Simulation summary

Calculations on the reaction of the F⁻ anion with SiF$_3$–GeH$_3$ (model compound for SiGe) that cleaves the Si–Ge linkage in water (3 further explicit waters, etchant at 1 mol/L, associative path) with LC-ωPBE-D3(BJ)/SMD//B3LYP-D4 (remark: this method missed its lab check) yield a ΔG(TS4) vs. separated reactants (2 H transfers, 25 °C) of 27.5 kJ mol⁻¹ and a product-complex free energy at 25 °C, referenced to the free reactants of -106.7 kJ mol⁻¹.